Computed values

Q: What does r2SCAN with HSE06 band edges give for Mo on Ga's site in β-Ga2O3 (space group C2/m) (on the 4i site with 4 O neighbours at a mean 1.85 Å) (remark: a further charge may be stable)?
A: The highest stable charge is 3 e and the lowest stable charge is 0.00 e.